Calculated properties

α-cristobalite SiO2(101) with a single-silanol density of 4.9 nm⁻², band of the antisymmetric C-H stretch of CH2 bonded to two C (one mode per cell) at the reacting site before the step O-Ru(EtCp)* + N2H4 → O-Ru(NHNH2)* + EtCpH (earlier: Ru(EtCp)(dmpd) binds at O-H and loses dmpd as Hdmpd; dmpd = 2,4-dimethylpentadienyl), 1.6 nm² cell; rev-vdW-DF2 (remark: not checked against measurements); infrared intensity (per cell, field normal to the surface): 3.5 km/mol